Computed values

At the GGA-PBE level, Tm3Pt4Ge4 (space group Immm) shows a bulk modulus of 135 GPa.